Calculated properties

r2SCAN+rVV10 run on Sn4SI6 (space group C2/m, no. 12) finished: total magnetic moment per atom = 0.00 μB/atom
r2SCANh run on Zn15PbSi8O32 (space group P1, no. 1) finished: total magnetic moment per atom = 0.00 μB/atom
r2SCAN run on Sr4BiV6MoO22 (space group P1) finished: total magnetic moment per atom = 0.00 μB/atom
r2SCAN run on Pd5V (space group Cmmm, no. 65) finished: total magnetic moment per atom = 0.00 μB/atom
r2SCAN+rVV10 run on NiRh2S4 (space group Fd-3m) finished: total magnetic moment per atom = 0.00 μB/atom
r2SCAN run on NiSc6Sb2 (space group P-62m, no. 189) finished: total magnetic moment per atom = 0.48 μB/atom
r2SCAN+U run on CuAs2O6 (space group C2/m) finished: total magnetic moment per atom = 0.00 μB/atom
r2SCAN run on Co5O8 (space group F-43m) finished: total magnetic moment per atom = 0.38 μB/atom
r2SCAN+rVV10 run on Ga7In8NiSb16 (space group Fmm2, no. 42) finished: total magnetic moment per atom = 0.00 μB/atom
r2SCAN+rVV10 run on Bi5Ba3 (space group Cmcm, no. 63) finished: total magnetic moment per atom = 0.00 μB/atom
vdW-DF-cx run on Nb3Se2 (space group I4/mmm, no. 139) finished: total magnetic moment per atom = 0.00 μB/atom
r2SCAN+U run on V10BaO15 (space group Cmce, no. 64) (remark: the magnetic order is undecided) finished: total magnetic moment per atom = 0.00 μB/atom
r2SCAN run on SrAg9Ga2 (space group I41/amd) finished: total magnetic moment per atom = 0.00 μB/atom
PBE0 run on Hf7MnBa16O32 (space group P4/mmm, no. 123) (remark: the magnetic order is undecided) finished: total magnetic moment per atom = 0.05 μB/atom
r2SCAN run on LaSn2 (space group Cmmm) finished: total magnetic moment per atom = 0.00 μB/atom
r2SCAN+rVV10 run on Nb4NiSe8 (space group P6_3/mmc, no. 194) finished: total magnetic moment per atom = 0.13 μB/atom